Mo4NbSi (space group Amm2) was studied in r2SCAN+SOC, where its cell volume per atom equals 15.4 Å³/atom.

Within DFT-PBEsol, Hg3CdSe4 (space group R3m) is found to have a cell volume per atom of 28.7 Å³/atom.

TaAuCo (space group P63/mmc) was studied in DFT-HSE06, where its cell volume per atom equals 14.8 Å³/atom.

Ag2BaPd (space group R-3m) was studied in BEEF-vdW, where its cell volume per atom equals 27.4 Å³/atom.